formula & symmetry & theory & energy of mixing ΔE$_{mix}$ (reference states: MgZn$_4$O$_5$ and CdZn$_4$O$_5$, both in space group I4/mmm) [meV atom⁻¹] \\
\hline
MgCdZn8O10 & Cmmm & r²SCAN & 11.77 \\